Simulation summary

Calculations on an N dangling bond (backed by two Si) with added H near the interface of SiO2 on Si3N4 (model 2) (2.9 Å into the amorphous Si3N4 from interface 2) with HISS (remark: one site in one model; shallow levels aren't counted; a lower structure may be missing) yield a stable charge across the gap of amorphous Si3N4 of 0.00 e.